Simulation summary

With PET-OMat-S (machine-learned potential), we obtain for ordered Ga$_{0.5}$Al$_{0.5}$P$_{0.25}$As$_{0.75}$ [Pmm2] a bulk elastic modulus of 67 GPa.